Formula	Case	Functional	Remark	Quadrupole coupling C_Q of ¹¹⁵In [MHz]	Field-gradient asymmetry η
low-density a-InGaZnO4 model with ρ = 4.75 g·cm⁻³	In atom (bonded to 5 O; 3.92 Å from the defect) at an O vacancy holding one H (charge -1; as H on metal; the missing O was bonded to 2 In and 1 Ga; nearest metals Ga at 1.9 Å, In at 2.0 Å, In at 3.1 Å, Zn at 3.1 Å and In at 3.8 Å)	r2SCAN	such values missed their lab check, which had only other elements; a learned potential made the glass; it may ionize in a larger cell; metals trap two of the electrons, and in HSE06 such forms are almost never as stable as charge +1	200	0.81